Calculated properties

substitutional C on the O site plus added F near the a-SiO2/a-InGaZnO4 heterointerface (interface model 2), 3.7 angstroms inside the InGaZnO4 (amorphous) from interface 1 by r²SCAN (remark: one site in one model; includes a wider rearrangement of the stack; an unsure charge correction; not checked against measurements) => E_b (positive if bound) vs. interstitial F 7.0 Å into amorphous InGaZnO4, E_F at the valence band maximum of amorphous InGaZnO4 1.73 eV, E_b(F) referenced to F interstitial 7.0 Å inside a-InGaZnO4, bound > 0, E_F = midgap of a-InGaZnO4 1.73 eV, E_b (positive if bound) vs. interstitial F 7.0 Å into amorphous InGaZnO4, E_F at the conduction band minimum of amorphous InGaZnO4 1.73 eV